Computed values

Crystal; Symmetry; Case; Method; Remark; Result
TiB2; P6/mmm; H trapped at a vacancy of Ti, H next to 1 B, including the vacancy's formation, H taken from H2 gas, removed Ti referred to the pure element; PBEsol on rescaled r²SCAN geometries; not checked against measurements; "solution energy (without zero-point energy) 5.68 eV; solution energy (with zero-point energy from r2SCAN) 5.75 eV"
WC; P6̄m2; silver interstitial defect (Agᵢ); optB86b-vdW on r²SCAN geometries; "not checked against measurements; it pushes an atom of C off its site"; solution energy (against bulk Ag) 13.33 eV
added Zn atom in a-SiCN:H (H content 21 at.%); -; charge state +2, E_F at midgap, averaged over the lowest-energy site of each cell; r2SCAN; "not checked against measurements; the glass is a bond-switching model; the guest binds to a flaw of the glass in some cells; the glass settled further in some cells"; "solution energy (against bulk Zn) 1.82 eV; solution energy (against a free Zn atom) 0.35 eV"
TaC; Fm3̄m; gold interstitial defect (Auᵢ); PBEsol on r²SCAN geometries; "not checked against measurements; it pushes an atom of C off its site"; solution energy (against bulk Au) 10.14 eV
TiSi; Pnma; carbon interstitial defect (Cᵢ), most stable site, C taken from diamond; PBEsol on rescaled r²SCAN geometries; not checked against measurements; solution energy (without zero-point energy) 1.56 eV
NiAl; Pm3̄m; V_Ni–H complex, H coordination: 1 Ni, incl. E_f(V_Ni) vs. elemental Ni, H source: H₂ gas; r²SCAN+rVV10 on rescaled r²SCAN geometries; not checked against measurements; "solution energy (without zero-point energy) 1.48 eV; solution energy (with zero-point energy from r2SCAN) 1.54 eV"
TiSi₂; Fddd; V_Ti–C complex, C coordinated by 4 Si, vacancy formation energy included, referenced to diamond and elemental Ti; PBEsol on rescaled r²SCAN geometries; not checked against measurements; solution energy (without zero-point energy) 5.58 eV
an extra Pb atom in amorphous InGaZnO4; -; charge +2, Fermi level at mid-gap, mean over cells' lowest sites; PBEsol on r²SCAN geometries; "not checked against measurements; a learned potential made the glass"; "solution energy (against bulk Pb) -2.13 eV; solution energy (against a free Pb atom) -5.48 eV"
Al₃Sc; Pm3̄m; ruthenium-for-scandium substitution (Ru_Sc); r2SCAN; not checked against measurements; solution energy (against bulk Ru and bulk Sc) 1.55 eV
an extra Ru atom in amorphous W2N; -; relaxed from the largest voids, mean over sites; RPBE on r²SCAN geometries; "not checked against measurements; a learned potential made the glass"; solution energy (against bulk Ru) 0.31 eV
Mo₃Si; Pm3̄n; V_Si–O complex, O with 4 NN Mo, one host atom moved: Mo_Mo → Mo_Si, incl. E_f of the vacancy, O relative to O₂(g), removed Si relative to pure Si; RPBE on rescaled r²SCAN geometries; not checked against measurements; "solution energy (without zero-point energy) 2.28 eV; solution energy (with zero-point energy from r2SCAN) 2.33 eV"
a-HfO₂; -; one He atom, min.-energy site, 1 cell, d(center–nearest atom) = 2.35 Å in pristine glass, min. contact d(He···O) = 2.40 Å; r²SCAN+rVV10; "not checked against measurements; a learned potential made the glass"; "solution energy (from the free gas, negative if bound) 0.19 eV; zero-point correction to the solution energy 0.05 eV"
V₂AlC; P6₃/mmc; cobalt-for-carbon substitution (Co_C); RPBE on r²SCAN geometries; not checked against measurements; solution energy (against bulk Co and diamond) 4.25 eV
Ag interstitial in a-As₂Se₃; -; charge state +1, E_F at midgap, averaged over the lowest-energy site of each cell; r²SCAN+rVV10 on r²SCAN geometries; "not checked against measurements; a learned potential made the glass; the guest binds to a flaw of the glass in some cells"; "solution energy (against bulk Ag) 0.00 eV; solution energy (against a free Ag atom) -3.17 eV"
CoAl; Pm-3m; interstitial B, most stable site, B next to 2 Co and 4 Al, B taken from B2H6 with release of H2; r2SCAN; "not checked against measurements; run without spin, though r2SCAN would give the crystal moments"; "solution energy (without zero-point energy) 3.58 eV; solution energy (with zero-point energy) 3.28 eV"
Y interstitial in a-Si₄O₅N₂; -; charge state +2, E_F at midgap, averaged over the lowest-energy site of each cell; HSE06 on r²SCAN geometries; "not checked against measurements; a learned potential made the glass"; solution energy (against a free Y atom) -4.47 eV
ZrN; Fm-3m; Sn on N's site; PBEsol on r²SCAN geometries; not checked against measurements; solution energy (against bulk Sn and N2) 10.09 eV
one extra Cu atom in phosphosilicate glass whose P:Si atomic ratio is 1:8; -; charge state +2, E_F at midgap, averaged over the lowest-energy site of each cell; r2SCAN; "not checked against measurements; the glass is a bond-switching model"; "solution energy (against bulk Cu) 4.13 eV; solution energy (against a free Cu atom) 0.23 eV"
K interstitial in a-LaAlO₃; -; charge state +1, E_F at midgap, averaged over the lowest-energy site of each cell; r²SCAN+rVV10 on r²SCAN geometries; "not checked against measurements; a learned potential made the glass"; "solution energy (against bulk K) -1.08 eV; solution energy (against a free K atom) -1.99 eV"
Ta interstitial in a-Ru₃₇Ta₃₇N₂₆; -; initial guess: largest voids, structure relaxed, mean across sites; RPBE on r²SCAN geometries; "not checked against measurements; a learned potential made the glass"; solution energy (against bulk Ta) 0.29 eV
Nb₂N; P3̄1m; cobalt-for-nitrogen substitution (Co_N), lowest-energy inequivalent site, rich limits bounded by the elemental phases or spontaneous vacancy formation, competing compounds not considered; RPBE on r²SCAN geometries; not checked against measurements; "solution energy (Nb-rich, Co from bulk Co) 2.41 eV; solution energy (N-rich, Co from bulk Co) 4.84 eV"
hydrogen-free a-SiOC containing 9 at.% carbon (Si₄₂C₁₀O₆₄ cell); -; one N2 molecule, min.-energy site, 1 cell, d(center–nearest atom) = 3.22 Å in pristine glass, min. contact d(N···O) = 3.04 Å; r²SCAN+rVV10; "not checked against measurements; the glass is a bond-switching model; for the intact gas, which may also react with the glass"; "solution energy (from the free gas, negative if bound) -0.29 eV; zero-point correction to the solution energy 0.02 eV"
phosphosilicate glass with one P to eight Si (modelled as Si32P4O74); -; one Cl2 molecule, at one cell's lowest site, centred 3.14 Å from the nearest atom of the undisturbed glass, closest contact Cl to O 2.94 Å; r²SCAN on r²SCAN+rVV10 geometries; "not checked against measurements; the glass is a bond-switching model"; solution energy (from the free gas, negative if bound) -0.08 eV
an extra Mo atom in porous organosilicate glass (SiCOH) with two methyl groups to three Si; -; charge +1, Fermi level at mid-gap, mean over cells' lowest sites; PBEsol on r²SCAN geometries; "not checked against measurements; the glass is a bond-switching model"; "solution energy (against bulk Mo) 5.15 eV; solution energy (against a free Mo atom) -1.97 eV"